Within vdW-DF3-opt2, AgP2F12 (space group P-1, triclinic) (remark: doubtful: the average over energy may be far from the value at the Fermi level itself, and can even change the other way) is found to have a density of states within about 0.4 eV of the Fermi level of 0.211 states/eV per atom.
Within DFT (r2SCAN), Ir-site Pt (Pt_Ir) (site 1 of 3) in Ir4MgSr2Sb3 (space group C222, orthorhombic) (1 in every 12 substituted) is found to have a density of states within about 0.4 eV of the Fermi level of 0.516 states/eV per atom.
A neutral Zn vacancy in Mg4LaZn (space group Pmma) (24-atom cell) was studied in OFR2, where its density of states within about 0.4 eV of the Fermi level equals 0.629 states/eV per atom.
Within HISS, neutral Se on the Sn site (Se_Sn) in SnSc4C2Se (space group P-6m2, hexagonal) (calculated in a cell of 32 atoms) is found to have a density of states within about 0.4 eV of the Fermi level of 0.130 states/eV per atom.
LuAuAl (space group P31m) was studied in DFT (LDA), where its density of states within about 0.4 eV of the Fermi level equals 0.501 states/eV per atom.
Within DFT (PBEsol), a neutral native B interstitial (B_i) in MgB (space group R-3m, rhombohedral) (calculated in a cell of 52 atoms) is found to have a density of states within about 0.4 eV of the Fermi level of 0.232 states/eV per atom.
Ba2IrO6 (space group P63mc) was studied in DFT (PBEsol), where its density of states within about 0.4 eV of the Fermi level equals 0.580 states/eV per atom.
Within r2SCAN+SOC, S-site Br (Br_S) (site 1 of 2) in ordered ScSe0.25S0.75 (space group Cmmm, orthorhombic) (1 in every 12 substituted) is found to have a density of states within about 0.4 eV of the Fermi level of 0.532 states/eV per atom.
C-site P (P_C) in rock salt niobium(IV) carbide (space group Fm-3m, cubic) (1 in every 27 substituted) was studied in r2SCAN+D3(BJ)-ATM, where its density of states within about 0.4 eV of the Fermi level equals 0.363 states/eV per atom.
A neutral P-on-Ni antisite in MgNi4P2 (space group P42/mnm) (28-atom cell) was studied in HISS, where its density of states within about 0.4 eV of the Fermi level equals 0.324 states/eV per atom.
Neutral Pt on the Zn site (Pt_Zn) in Zn3Cu2PtHf3 (space group P31m, trigonal) (calculated in a cell of 27 atoms) was studied in r2SCAN+D3(BJ), where its density of states within about 0.4 eV of the Fermi level equals 0.639 states/eV per atom.
Within DFT (PBEsol), a neutral In vacancy (V_In) (12-fold site) in In6Pt4Ba (space group P-6m2, hexagonal) (calculated in a cell of 33 atoms) is found to have a density of states within about 0.4 eV of the Fermi level of 0.396 states/eV per atom.
Zr3InN2 (space group P63/mmc) was studied in hybrid DFT (HSE06), where its density of states within about 0.4 eV of the Fermi level equals 0.404 states/eV per atom.
Within HSE12s, neutral Hf on the vanadium site (Hf_V) (4-fold site) in V6HfP4 (space group P-6m2, hexagonal) (calculated in a cell of 33 atoms) is found to have a density of states within about 0.4 eV of the Fermi level of 0.557 states/eV per atom.
A neutral Rh vacancy (V_Rh) (site 2 of 2) in Al2RhRu2Ta (space group P4mm, tetragonal) (calculated in a cell of 48 atoms) was studied in BEEF-vdW, where its density of states within about 0.4 eV of the Fermi level equals 0.615 states/eV per atom.
Within optB88-vdW, InPd4PtGe (space group P4/mmm, tetragonal) is found to have a density of states within about 0.4 eV of the Fermi level of 0.490 states/eV per atom.
Within BEEF-vdW, a neutral Pd vacancy (site 2 of 4) in Nb2Pd9Zn (space group P4/mmm) (24-atom cell) (remark: doubtful: the average over energy may be far from the value at the Fermi level itself, and can even change the other way) is found to have a density of states within about 0.4 eV of the Fermi level of 0.553 states/eV per atom.
Y-site Lu (Lu_Y) in hexagonal Y3Ge5 (space group P-62c, hexagonal) (1 in every 12 substituted) was studied in DFT (r2SCAN), where its density of states within about 0.4 eV of the Fermi level equals 0.283 states/eV per atom.
Within DFT (PBEsol), Sc2SbBi (space group Pbcm, orthorhombic) is found to have a density of states within about 0.4 eV of the Fermi level of 0.300 states/eV per atom.
Zn2Ag8Sc (space group C2/m, monoclinic) was studied in DFT (r2SCAN), where its density of states within about 0.4 eV of the Fermi level equals 0.291 states/eV per atom.
Si-site Ge (Ge_Si) (next to 4 Mn and 1 Si) in FeMnSi4 (space group P4/mmm, tetragonal) (1 in every 36 substituted) was studied in DFT (PBEsol), where its density of states within about 0.4 eV of the Fermi level equals 0.538 states/eV per atom, its spin polarisation near the Fermi level equals -6.73 %, its net spin moment of the cell equals 3.037 μB and its largest spin moment on one atom equals 0.315 μB.
RuMoVTa (space group P4mm, tetragonal) was studied in HSE12s, where its density of states within about 0.4 eV of the Fermi level equals 0.306 states/eV per atom.
Neutral Ni on the Mg site (Ni_Mg) in Ni4MgAs2 (space group P42/mnm, tetragonal) (calculated in a cell of 28 atoms) was studied in DFT (r2SCAN), where its density of states within about 0.4 eV of the Fermi level equals 0.603 states/eV per atom.
Within HSEsol, Fe7B3 (space group P63mc, hexagonal) is found to have a density of states within about 0.4 eV of the Fermi level of 0.265 states/eV per atom, a spin polarisation near the Fermi level of -35.92 % and a largest spin moment on one atom of 2.830 μB.
Within DFT (PBEsol), Au-site In (In_Au) in AuNbZr6 (space group C2/m, monoclinic) (1 in every 4 substituted) is found to have a density of states within about 0.4 eV of the Fermi level of 1.217 states/eV per atom.
Ir3Ru2NiBa3Sb4As2 (space group C2, monoclinic) was studied in DFT (r2SCAN), where its density of states within about 0.4 eV of the Fermi level equals 0.558 states/eV per atom and its energy of mixing from Ba3NiRu2Ir3As6 and Ba3NiRu2Ir3Sb6 in the F222 structure equals 9.223 meV/atom.
Se-site P (P_Se) (next to 3 Cr and 1 In) in CoCr4InSe8 (space group I-4m2, tetragonal) (1 in every 16 substituted) was studied in hybrid DFT (HSE06), where its density of states within about 0.4 eV of the Fermi level equals 0.194 states/eV per atom, its spin polarisation near the Fermi level equals 87.55 %, its net spin moment of the cell equals 18.84 μB and its largest spin moment on one atom equals 3.220 μB.
Ga2Zn2Eu (space group P4/nmm, tetragonal) was studied in hybrid DFT (HSE06) (remark: doubtful), where its density of states within about 0.4 eV of the Fermi level equals 0.333 states/eV per atom.
Within BEEF-vdW, ZnScMg2 (space group P4mm, tetragonal) is found to have a density of states within about 0.4 eV of the Fermi level of 0.714 states/eV per atom.
Pb substituting for Y (8-fold site) in Y5Si3 (space group P63/mcm) (1 in 30) was studied in BEEF-vdW, where its density of states within about 0.4 eV of the Fermi level equals 0.660 states/eV per atom.
A substitutional Br atom (Br_P) in black phosphorus (P) (1 in every 24 substituted) was studied in rev-vdW-DF2, where its density of states within about 0.4 eV of the Fermi level equals 0.275 states/eV per atom.
Sc3ZrSn2 (space group P-4m2) was studied in DFT (PBEsol), where its density of states within about 0.4 eV of the Fermi level equals 0.854 states/eV per atom.